HSE06 on r2SCAN geometries run on amorphous-phase InGaZnO4, Ga atom (bonded to 4 O; 2.47 Å from the defect) at an O vacancy holding two H (charge +2; as one H on metal and a hydroxyl; the missing O was bonded to 1 In, 1 Ga and 1 Zn; nearest metals Zn at 1.9 Å, Ga at 2.0 Å, In at 2.5 Å, Ga at 2.7 Å and Ga at 3.1 Å) (remark: such values missed their lab check; a learned potential made the glass) finished: ⁷¹Ga C_Q = -13.0 MHz